Computed values

compound, space group, case, theory, remark, result
ReMo₃S₈, Pmm2, "uniaxially strained by +1% along [100], zero transverse strain", optB88-vdW, -, density of states within about 0.4 eV of the Fermi energy 0.249 states/eV per atom
WTaS₂Se₂, P3m1, ε_biax = +0.5% in the (0001) plane, r2SCAN+rVV10, doubtful, density of states within about 0.4 eV of the Fermi energy 0.326 states/eV per atom
TiRuO4, P21/c, at 5 GPa, rSCAN, -, density of states within about 0.4 eV of the Fermi energy 0.631 states/eV per atom; highest spin magnetic moment among all atomic sites 0.014 μ_B
CuGaSe2, Pmn21, -, PBE+rVV10L, -, density of states within about 0.4 eV of the Fermi energy 0.076 states/eV per atom